First-principles data

SrIrH7 in Cmcm
functional: r2SCAN+rVV10
volume per atom: 10 Å^3/atom

ThTcBN in P4/nmm
functional: DFT (r2SCAN)
remark: the magnetic order is undecided
max. atomic moment: 0.35 Bohr magnetons
Js: 0.09 T
absolute spin polarisation at the Fermi level: 18 %
energy gain of the FM state over the most stable alternative spin configuration: -0.9 meV per magnetic atom